Within LAK on r²SCAN geometries, an H atom (of a hydroxyl; nearest O at 1.002 and 1.70 Å; its O has Ga at 1.90 Å (which has 4 O), Ga at 2.06 Å (5 O)) at an O vacancy holding two H (charge +2; as one H on metal and a hydroxyl; the missing O was bonded to 1 Ga and 2 Zn; nearest metals Ga at 2.1 Å, Zn at 2.2 Å, Zn at 2.5 Å, Zn at 3.3 Å and Ga at 3.9 Å) in amorphous InGaZnO4 of low density (5.53 g/cm³) (remark: such values missed their lab check, which had only other elements; a learned potential made the glass) is found to have a ²H C_Q of 0.185 MHz and a quadrupolar asymmetry parameter ηQ of 0.08.